Calculated properties

Compound & Space group & Case & Method & Remark & Result \\
\hline
Aurivillius-phase strontium bismuth tantalum oxide & Cmc2$_{1}$ & argon in an interstitial position & r2SCAN & the guest may have taken a host atom's site & distance from the Ar atom to its nearest neighbour, O (charge +2) 2.72 Å \\
cubic lanthanum sesquioxide & - & argon in an interstitial position & r2SCAN & - & distance from the Ar atom to its nearest neighbour, O (charge 0) 2.76 Å; distance from the Ar atom to its nearest neighbour, O (charge -1) 2.73 Å \\